DFT results

HISS gives an O vacancy with added F near the interface of amorphous SiO2 on amorphous InGaZnO4 (model 2) (0.5 Å into the amorphous InGaZnO4 from interface 1) (remark: one site in one model; includes a wider rearrangement of the stack; a lower structure may be missing; not checked against measurements) a binding energy (positive if bound) relative to a free F atom (Fermi level at the VBM of amorphous InGaZnO4) of 2.60 eV and a binding energy (positive if bound) relative to a free F atom (Fermi level at mid-gap of amorphous InGaZnO4) of 4.38 eV.